Formula  Symmetry  System  Theory  Remark  Result
CuNiScSn  F-43m  -  GGA-PBEsol  -  Debye temperature from elastic constants 337.7 K
CaIO6Tl  P312  on the lattice of BaTlO6I  r²SCAN  -  ⟨dNN⟩ 2.039 Å; mean distance between the calcium site and the 6 closest atoms 2.655 Å
ordered Si0.5Ge0.5  P4322  -  r²SCAN  -  cell volume per atom 21.3 Å³ per atom
C6Si5Sn  C222  -  LDA  -  harmonic mean of the directional hole effective masses 0.521 m0
GaAlAsSb  Pmc21  -0.5% biaxial strain in the (100) plane  SCAN0  -  cell volume per atom 25.2 Å³ per atom
As2BaCoRu  I-4m2  -  HSE  -  elastic stiffness coefficient c33 110.3 GPa; elastic stiffness coefficient c44 40.73 GPa; Poisson's ratio (Voigt–Reuss–Hill average) 0.254; longitudinal sound speed in the polycrystalline material 4.601 km/s; speed of sound (shear waves, polycrystal) 2.642 km/s; Debye temperature from elastic constants 320.9 K
Hf3S4Se2  Cm  -  TASK  doubtful  effective mass of electrons 0.62 m0
Na2LiRhH6  P-3m1  -  HSE  without LO-TO splitting  maximum zone-center phonon frequency (no LO-TO splitting) 1934 cm^-1